Computed values

CmO2 in Fm-3m, #225 by DFT (r2SCAN) -> reflectance (450 nm) 9 %, reflectance (550 nm) 16 %, reflectance (633 nm) 17 %, reflectance (650 nm) 17 %
MgIn5 in Cmmm by DFT (r2SCAN) -> reflectance (450 nm) 91 %, reflectance (550 nm) 91 %, reflectance (633 nm) 91 %, reflectance (650 nm) 91 %
Ba2 Ge1 In1 Pd4 in P-3m1, #164 by DFT (r2SCAN) -> reflectance (450 nm) 45 %, reflectance (550 nm) 44 %, reflectance (633 nm) 47 %, reflectance (650 nm) 49 %
B2 Hf1 Ni5 in Immm, #71 by DFT (r2SCAN) -> reflectance (450 nm) 58 %, reflectance (550 nm) 63 %, reflectance (633 nm) 63 %, reflectance (650 nm) 64 %
Sr4CdZn in P4/mmm by DFT (r2SCAN) -> reflectance (450 nm) 42 %, reflectance (550 nm) 73 %, reflectance (633 nm) 73 %, reflectance (650 nm) 73 %
Al2 Co1 Ni1 in P4/mmm, #123 by DFT (r2SCAN) -> reflectance (450 nm) 41 %, reflectance (550 nm) 40 %, reflectance (633 nm) 43 %, reflectance (650 nm) 44 %
Cr1 Ga1 Mn1 in I4mm, #107 by DFT (r2SCAN) -> reflectance (450 nm) 46 %, reflectance (550 nm) 53 %, reflectance (633 nm) 50 %, reflectance (650 nm) 51 %
Ir1 Ru1 Y4 in C2/c, #15 by DFT (r2SCAN) -> reflectance (450 nm) 50 %, reflectance (550 nm) 48 %, reflectance (633 nm) 49 %, reflectance (650 nm) 50 %